DFT results

tetragonal TiSrO₃, Ag_Ti center, charge -3, atom: Ti with 6 O at 1.78 to 2.05 Å, 3.9 Å from the defect by r2SCAN ΔSCF (remark: such values missed their lab check, which had only other elements) -> Ti 2p BE shift due to initial-state effects, relative to the perfect lattice -0.61 eV